Calculated properties

[DFT-r2SCAN] Ga8As7P (F-43m), (110) surface: surface energy = 0.74 J m-2
[r2SCAN+rVV10] (112̄0) hexagonal TaSi₂ surface: surface energy = 2.55 J m-2